Simulation summary

According to ωB97M-V/SMD//B3LYP-D4, the aqueous cleavage of the Si-O bond of SiF3-OSi(CH3)3 (a cluster model of a silylated oxide or low-k film) by acid hydrolysis with H3O⁺ (3 further explicit waters, etchant at 1 mol/L, associative path) (remark: this method missed its lab check; the vibrations don't confirm a saddle) has an electronic energy of the fourth transition state relative to the separated reactants (Si-O breaks) of 0.7 kJ/mol.

According to ωB97M-V/SMD//B3LYP-D4, aqueous Si–O scission in a SiF3-OSiH3 cluster used to model SiO2 (H2O as the attacking species, F⁻ as the assisting anion) (3 further explicit waters, etchant at 1 mol/L, associative path) (remark: this method missed its lab check) has an electronic energy of the fourth transition state relative to the separated reactants (Si-F breaks and H transfer) of -51.4 kJ/mol, an electronic energy of the fourth intermediate relative to the separated reactants (adduct) of -83.9 kJ/mol, an electronic energy of the fifth transition state relative to the separated reactants (3 H transfers) of -36.9 kJ/mol, an electronic energy of the fifth intermediate relative to the separated reactants (adduct) of -41.0 kJ/mol, an electronic energy of the sixth transition state relative to the separated reactants (Si-O breaks) of -35.3 kJ/mol and an electronic energy of the product complex relative to the separated reactants of -73.9 kJ/mol.

According to ωB97M-V/SMD//B3LYP-D4, the SiF3-OB(OH)2 + H3O⁺ acid hydrolysis reaction in water (Si-O cleavage, borosilicate glass cluster model) (3 further explicit waters, etchant at 1 mol/L, associative path) (remark: this method missed its lab check; probably too high, as the hydronium must stay beside the bond) has an electronic energy of the fourth transition state relative to the separated reactants (Si-O breaks and H transfer) of -10.6 kJ/mol and an electronic energy of the product complex relative to the separated reactants of -32.6 kJ/mol.

At the ωB97M-V/SMD//B3LYP-D4 level, the breaking of the Si-C bond in a cluster model of SiC or SiCO, Si(CH2SiH3)2(OH)-CH2SiH3, through acid hydrolysis with H3O⁺ in water (3 further explicit waters, etchant at 1 mol/L, dissociative path) (remark: this method missed its lab check; no saddle was found, so a constrained structure stands in for it; probably too high, as the hydronium must stay beside the bond) shows an electronic energy of the fourth transition state relative to the separated reactants (Si-O forms and H transfer) of 51.8 kJ/mol.

At the ωB97M-V/SMD//B3LYP-D4 level, the aqueous SiF3-OSi(OH)3 + H2SO4 reaction (Si–O cleavage, SiO2 cluster model) (3 further explicit waters, etchant at 1 mol/L, its parts already together, associative path) (remark: this method missed its lab check) shows an electronic energy of the fourth transition state relative to the separated reactants (Si-O breaks) of -19.8 kJ/mol and an electronic energy of the product complex relative to the separated reactants of -38.1 kJ/mol.

According to ωB97M-V/SMD//B3LYP-D4, the aqueous cleavage of the Si-O bond of SiF3-OSiF3 (a cluster model of SiO2) by HF2⁻ (3 further explicit waters, etchant at 1 mol/L, associative path) (remark: this method missed its lab check) has an electronic energy of the fourth transition state relative to the separated reactants (Si-F forms and H transfer) of -104.0 kJ/mol, an electronic energy of the fourth intermediate relative to the separated reactants (adduct) of -142.2 kJ/mol, an electronic energy of the fifth transition state relative to the separated reactants (Si-O breaks and H transfer) of -115.8 kJ/mol and an electronic energy of the product complex relative to the separated reactants of -146.5 kJ/mol.

According to ωB97M-V/SMD//B3LYP-D4, the aqueous cleavage of the Ge-Sn bond of GeF3-SnH3 (a cluster model of GeSn) by HF (3 further explicit waters, etchant at 1 mol/L, associative path) (remark: this method missed its lab check) has an electronic energy of the fourth transition state relative to the separated reactants (H transfer) of 126.3 kJ/mol, an electronic energy of the fourth intermediate relative to the separated reactants (with the bond broken and a new group on the center) of 119.3 kJ/mol, an electronic energy of the fifth transition state relative to the separated reactants (H transfer) of 122.0 kJ/mol and an electronic energy of the product complex relative to the separated reactants of -35.8 kJ/mol.

At the ωB97M-V/SMD//B3LYP-D4 level, the wet-etch step in which aqueous OH⁻ breaks the Ge-Sn bond of the GeSn cluster model GeF3-SnH3 (3 further explicit waters, etchant at 1 mol/L, associative path) (remark: this method missed its lab check) shows an electronic energy of the fourth transition state relative to the separated reactants (H transfer) of -20.7 kJ/mol and an electronic energy of the product complex relative to the separated reactants of -117.4 kJ/mol.

At the ωB97M-V/SMD//B3LYP-D4 level, the reaction of water with GeF3-OSiH3 (SiGe oxide cluster model) that breaks the Ge–O bond in aqueous solution (3 further explicit waters, in pure water, associative path) (remark: this method missed its lab check) shows an electronic energy of the fourth transition state relative to the separated reactants (Ge-O breaks) of -65.6 kJ/mol and an electronic energy of the product complex relative to the separated reactants of -84.3 kJ/mol.

According to ωB97M-V/SMD//B3LYP-D4, Si–O bond cleavage in SiF3-OGe(OH)3 (a cluster model of SiGe oxide) by aqueous OH⁻ (3 further explicit waters, etchant at 1 mol/L, associative path) (remark: this method missed its lab check; the vibrations don't confirm a saddle) has an electronic energy of the fourth transition state relative to the separated reactants (Si-O breaks) of -104.5 kJ/mol.

At the ωB97M-V/SMD//B3LYP-D4 level, the wet-etch step in which aqueous HF2⁻ breaks the Si-Ge bond of the SiGe cluster model SiH(GeH3)2-GeH3 (3 further explicit waters, etchant at 1 mol/L, associative path) (remark: this method missed its lab check) shows an electronic energy of the fourth transition state relative to the separated reactants (2 H transfers) of 32.9 kJ/mol and an electronic energy of the product complex relative to the separated reactants of -89.9 kJ/mol.

At the ωB97M-V/SMD//B3LYP-D4 level, the Si(NH2)F2-NHSiH3 + H3PO4 reaction in water (Si–N bond breaking, silicon nitride cluster model) (3 further explicit waters, etchant at 1 mol/L, associative path) (remark: this method missed its lab check) shows an electronic energy of the fourth transition state relative to the separated reactants (2 H transfers) of -137.9 kJ/mol, an electronic energy of the fourth intermediate relative to the separated reactants (adduct) of -159.8 kJ/mol, an electronic energy of the fifth transition state relative to the separated reactants (Si-N breaks) of -103.8 kJ/mol and an electronic energy of the product complex relative to the separated reactants of -145.9 kJ/mol.

At the ωB97M-V/SMD//B3LYP-D4 level, rupture of the Si–O linkage of Si(OH)3-OSiH3 (a molecular model of SiO2) on attack by HF together with CH3COOH in water (3 further explicit waters, etchant at 1 mol/L, its parts already together, associative path) (remark: this method missed its lab check) shows an electronic energy of the fourth transition state relative to the separated reactants (Si-O breaks) of -31.4 kJ/mol and an electronic energy of the product complex relative to the separated reactants of -61.3 kJ/mol.

At the ωB97M-V/SMD//B3LYP-D4 level, aqueous-phase Si–O bond scission in the SiO2 cluster model Si(OSiH3)2(OH)-OSiH3 by HF in the presence of HCl (3 further explicit waters, etchant at 1 mol/L, its parts already together, associative path) (remark: this method missed its lab check) shows an electronic energy of the fourth transition state relative to the separated reactants (Si-O breaks) of -38.8 kJ/mol and an electronic energy of the product complex relative to the separated reactants of -68.1 kJ/mol.

According to ωB97M-V/SMD//B3LYP-D4, the aqueous cleavage of the Ge-O bond of GeF3-OSiH3 (a cluster model of SiGe's oxide) by H2O2 (keeping its O-O bond) (3 further explicit waters, etchant at 1 mol/L, associative path) (remark: this method missed its lab check) has an electronic energy of the fourth transition state relative to the separated reactants (Ge-O breaks) of -54.1 kJ/mol and an electronic energy of the product complex relative to the separated reactants of -67.2 kJ/mol.

According to ωB97M-V/SMD//B3LYP-D4, the aqueous cleavage of the Si-N bond of Si(NH2)2F-NHSiH3 (a cluster model of silicon nitride) by H2O2 (keeping its O-O bond) (3 further explicit waters, etchant at 1 mol/L, associative path) (remark: this method missed its lab check) has an electronic energy of the fourth transition state relative to the separated reactants (H transfer) of -69.9 kJ/mol, an electronic energy of the fourth intermediate relative to the separated reactants (adduct) of -71.4 kJ/mol, an electronic energy of the fifth transition state relative to the separated reactants (Si-O forms) of -43.0 kJ/mol, an electronic energy of the fifth intermediate relative to the separated reactants (adduct) of -118.0 kJ/mol, an electronic energy of the sixth transition state relative to the separated reactants (H transfer) of -83.6 kJ/mol and an electronic energy of the sixth intermediate relative to the separated reactants (adduct) of -93.4 kJ/mol.